nantokite (CuCl); DFT-PBEsol; birefringence n_∥ − n_⊥ relative to the optic axis: 0.000
LiInO₂ (I4₁/amd), +2.4% biaxial strain in the (001) plane; DFT-PBEsol (remark: doubtful); birefringence n_∥ − n_⊥ relative to the optic axis: -0.035
B1 AgCl, +2% biaxial strain in the (001) plane, other dimensions held; DFT (LDA) (remark: doubtful); birefringence n_∥ − n_⊥ relative to the optic axis: 0.034
ScIn₃N₄ (P-43m); PBE+D2; birefringence n_∥ − n_⊥ relative to the optic axis: 0.000